{"compound": "CdHg3ZnSe5", "space_group": "R3m, no. 160", "method": "PET-OMat-S (machine-learned potential)", "formation enthalpy [eV per atom]": -0.36}
{"compound": "Sb2S2Se", "space_group": "R3m", "method": "MACE-MPA-0+D3(BJ) (machine-learned potential)", "GH [GPa]": 17.84, "Hill Young's modulus EH [GPa]": 46.72, "C11 [GPa]": 76.59, "C12 [GPa]": 28.31, "C13 [GPa]": 32.02, "C33 [GPa]": 43.51}